Calculated properties

## CoPd₂CuO in P4/mmm
r2SCAN-L results
remark: doubtful: it includes the strain energy of another functional's geometry
mixing energy relative to Pd₃CuO and Co₃CuO in the Pm3̄m structure: -29.62 meV atom⁻¹